Calculated properties

compound & symmetry & functional & remark & result \\
\hline
Cu$_3$S$_4$Zr & I$\bar{4}$2m, tetragonal & r2SCAN meta-GGA & - & volume per atom 19 Å3/atom \\
Ca$_3$F$_3$P & P2$_1$/m, monoclinic & HSE06 hybrid DFT & doubtful & hole effective mass m$_h$* harmonically averaged over directions 0.940 m_0 \\